DFT results

HgV2O6 (space group C2/m) | r²SCAN | heat of formation -2.05 eV atom⁻¹
caesium thorate (Cs2ThO3) (space group C2/m, No. 12) | r²SCAN | crystallographic density D_x 6.75 g/cm³ | energy relative to the most stable decomposition products -6 meV atom⁻¹ | energy of cohesion 5.33 eV atom⁻¹ [expt.: Cs2ThO3 (cubic): density = 6.349 g/cm³ (theoretical (X-ray) density)]